DFT results

With HISS, we obtain for indium vacancy near the Al2O3/In0.5Ga0.5As(110) interface (interface 2 (lower In0.5Ga0.5As (110) vs Al2O3), 2.6 Å into In0.5Ga0.5As, site with 4 As bonds) (remark: one site in one model; one charge is only metastable; the defect moves or rebonds away from this site; includes a wider rearrangement of the stack; not converged with the cell's size; an unsure charge correction; the same calculation in HSE06 missed its lab check) a transition level above valence band of In0.5Ga0.5As (+1/-1) of -0.06 eV.